Simulation summary

Q: What does r2SCAN give for the (110) APB with an in-plane rigid-body translation in GaAs [#216] (with a lateral rigid-body shift off the ideal structure, periodically repeated every 30 Å) (remark: not checked against measurements; a shift away from the gap comes only from the repetition)?
A: The computed narrowing of the energy gap Eg is 0.128 eV, the valence-band offset relative to the perfect crystal (positive when the edge is higher) is 0.154 eV and the conduction band offset relative to the perfect crystal (positive upward) is 0.026 eV.